DFT results

| Crystal | Theory | Remark | Closest O(ads)–Al(surf) contact [Å] | Closest C(ads)–Al(surf) contact [Å] | Closest F(ads)–Al(surf) contact [Å] | r_max(O–C), adsorbate-internal bonds [Å] | d_max(C-C) within the adsorbate [Å] | r_max(C–F), adsorbate-internal bonds [Å] |
|---|---|---|---|---|---|---|---|---|
| CF3C(O)CC(CF)O adsorbed on Al-terminated θ-CuAl2(001) | rev-vdW-DF2 | the surface itself rearranges; some starts fell apart, so it may be short-lived | 1.79 | 1.94 | 1.90 | 1.35 | 1.53 | 1.59 |